DFT results

## Co40Fe40Hf20 glass
r²SCAN results
remark: a learned potential made the glass; some cells are partly ordered; this method failed its lab check
lattice thermal conductivity at 300 K: 0.57 W/mK

## Fe78P13Nb9 glass
r²SCAN results
remark: a learned potential made the glass; some cells are partly ordered; this method failed its lab check
lattice thermal conductivity at 300 K: 0.88 W/mK

## Fe62B29C9 glass
r²SCAN results
remark: a learned potential made the glass; this method failed its lab check
lattice thermal conductivity at 300 K: 0.84 W/mK

## Fe44Co27Ta17Nb12 glass
r²SCAN results
remark: a learned potential made the glass; this method failed its lab check
lattice thermal conductivity at 300 K: 0.63 W/mK

## Fe57B20P13Co10 glass
r²SCAN results
remark: a learned potential made the glass; this method failed its lab check
lattice thermal conductivity at 300 K: 0.80 W/mK

## amorphous Fe77B15W8
r²SCAN results
remark: a learned potential made the glass; this method failed its lab check
lattice thermal conductivity at 300 K: 0.78 W/mK

## Co56B31W13 glass
r²SCAN results
remark: a learned potential made the glass; this method failed its lab check
lattice thermal conductivity at 300 K: 0.66 W/mK

## amorphous Ti61W18Co15Mo6
r²SCAN results
remark: a learned potential made the glass; some cells are partly ordered; this method failed its lab check
lattice thermal conductivity at 300 K: 0.67 W/mK